According to r2SCAN+D3(BJ)-ATM, SnIn2TeO8 (space group Cmmm, No. 65) has a calculated minimum direct band gap of 1.408 eV.
According to HSE06 hybrid DFT, Zn4Au2EuSrGe2 (space group Amm2, No. 38) has a calculated E_gap of 0.00 eV.
According to vdW-DF-cx, the (010) surface of Rh5Sn (space group C2/m) (5.8 Å film) (remark: doubtful: it includes the strain energy of another functional's geometry) has a surface energy σ of 2.46 J/m2.
According to GFN1-xTB (tight binding), Sb substituting for Ge (site 4 of 7) in Ge13C (space group I-4m2, No. 119) (substituted fraction x = 1/26) has a DOS near EF (about ±0.4 eV) of 0.163 states/eV per atom.
At the HSE06 hybrid DFT level, Ag substituting for Rh in NiRh2Sc (space group P4/mmm, No. 123) (substituted fraction x = 1/16) (remark: doubtful: it includes the strain energy of another functional's geometry) shows a substitutional energy of 0.97 eV.
According to DFT (PBEsol), the (100) surface of cadmium selenate (CdSeO4) (space group Pmn21, No. 31) (6.6 Å thin film) has an EA of 5.53 eV.
According to DFT (PBEsol), Co7Pt3 (space group C2/m) has a DOS near EF (about ±0.2 eV) of 1.137 states/eV per atom, a spin polarisation near the Fermi level of -61.41 %, a polycrystalline shear modulus in the Voigt-Reuss-Hill approximation of 113.1 GPa, a modulus of elasticity (Hill average) of 293.9 GPa, a maximum local spin moment of 1.774 μB and a Poisson's ratio νH in the Hill approximation of 0.299.
At the HSE06 hybrid DFT level, a neutral vacant S site in Cu3BaS3 (space group R-3, No. 148) (vs. pure elements, 28 atoms/cell) (remark: doubtful: it includes the strain energy of another functional's geometry) shows a formation energy E_f of 0.47 eV.